Computed values

| formula | symmetry | system | method | remark | result | measured |
|---|---|---|---|---|---|---|
| tetragonal HfN$_{4}$RuTi$_{2}$ | P4mm, no. 99 | - | GGA-PBEsol | - | volume 10.0 Å³ per atom | - |
| TaVN2 | Pmm2 | on the lattice of TaNbN2 | PBE+rVV10L | - | electronic density of states near the Fermi level (within about 0.2 eV) 0.096 states/eV per atom | - |
| rhombohedral AsLuO$_{3}$ | R$\bar{3}$c, no. 167 | - | SevenNet-l3i5 (machine-learned potential) | without LO-TO splitting | maximum zone-center phonon frequency (no LO-TO splitting) 522 1/cm | - |
| zinc-blende indium phosphide | F$\bar{4}$3m, no. 216 | - | HSE06 hybrid DFT | - | computed VBM–CBM gap 1.29 eV | band gap 1.35 eV (cubic (-43m)) |